DFT results

* TaInCl8 (space group P2, #3): LAK (remark: doubtful) mean electron mass 2.43 m_e
* bismuth sulfide, nanosheet: GGA-PBEsol ionization energy 6.39 eV
* Mo2WN3 (space group Cmc2_1, #36), pressure: 10 GPa: GGA-PBEsol volume 9.6 Å³/atom
* monoclinic zirconia: r²SCAN (remark: doubtful: it includes the strain energy of another functional's geometry) energy relative to the fluorite structure -55.30 meV/atom
* silica (space group I4_1/amd, #141): BKS (force field) energy relative to the C2221 structure -158.2 meV/atom
* CdNaC12 (space group P6/mmm, #191): GGA-PBEsol (remark: doubtful) lattice constant c 11.33 Å
* MoWTaP3 (space group P3m1, #156): GGA-PBEsol density 10.48 g/cm³, mean distance to the nearest neighbour 2.457 Å, lattice constant a 3.232 Å, lattice constant c 9.694 Å, mean distance from the W site to its 6 nearest neighbours 2.452 Å
* ordered In0.6Ga0.4P0.8As0.2 (space group Imm2, #44): GGA-PBEsol volume 23.7 Å³/atom
* Sc2HfO5 (space group Cmc21), -3.6% uniaxial strain along [100]: WC volume 13.1 Å³/atom
* VPd3Ni2SiGe2 (space group Pm), +2.4% biaxial strain in the (001) plane: SevenNet-0 (machine-learned potential) volume 14.0 Å³/atom
* HfNbO4 (space group P-4m2), at 10 GPa: r²SCAN density of states within about 0.2 eV of the Fermi level 0.655 states/eV per atom
* NiIrMnNb (space group Pmm2, #25), -1% uniaxial deformation along [100]: MACE-MPA-0 (machine-learned potential) energy relative to the unstrained cell 0.910 meV/atom, uniaxial stress, positive in tension -2.071 GPa